DFT results

r²SCAN predicts that KNaSe (F-43m) has a K0 of 21 GPa.